tetragonal Fe₃Co₄RhB₂ (space group P4/mbm) / PBE / maximum on-site magnetic moment: 2.87 μB / magnetic polarization J: 1.49 T / absolute value of the spin polarization at E_F: 2 % / magnetic energy difference ΔE = E_other − E_FM (lowest-energy other order): 116 meV per magnetic atom
CsZnPO4 (space group Pna21) / r2SCAN / mass density: 4.14 g/cm³ / E_hull (compound itself excluded from the hull): -70 meV/atom / cohesive energy: 4.73 eV/atom
monoclinic ZnNi₃Fe₂O₈ (space group Cm) / r2SCAN / mass density: 5.69 g/cm³ / cohesive energy: 4.79 eV/atom / density of states at the Fermi level: 0.172 per eV per atom
orthorhombic Cs₂MnFe₂Se₄ (space group Ibam) / r2SCAN (remark: the magnetic order is undecided) / magnetic moment: 0.3 μ_B/atom